First-principles data

With r2SCAN meta-GGA, we obtain for BaCd(SeO3)2 [No. 62] a volumetric mass density of 5.16 g/cm^3, an energy relative to the most stable decomposition products of 4 meV atom⁻¹ and a cohesive energy (E_coh) of 4.11 eV/atom.